Mn2Fe2Ni (space group I4mm), +1% uniaxial strain along [001] | r2SCAN | lattice parameter a 2.655 Å | c-axis lattice parameter 18.45 Å | crystallographic density D_x 7.155 g/cm^3 | mean nearest-neighbour (NN) spacing 2.541 Å | shortest Fe–X distance (X in the first shell) 2.461 Å | largest Fe–ligand distance in the first coordination shell 2.655 Å